Simulation summary

HSE06-D3(BJ)//r2SCAN+rVV10 gives the etch step (*Ge)Ge(OH)3 + H2O(g) + NH3(g) → *GeH + Ge(OH)4(g) + NH3(g) (H2O breaking the last Ge-Ge back bond, with NH3 as the proton's relay; once the site has reacted with 2 H2O) on Ge(110), with one H on each top Ge atom (1.36 nm² cell) (remark: r2SCAN+rVV10 missed its lab check on barriers; may include the relief of strain in an etched pit) an Ea,rev (from an intermediate) of 1.35 eV.

HSE06 gives Al_Zn in zinc-blende ZnSe (most stable configuration of each charge state) (remark: not checked against measurements) an isotropic elastic dipole in charge state +1 with the Fermi level at the VBM (positive for lattice expansion) of 1.2 eV.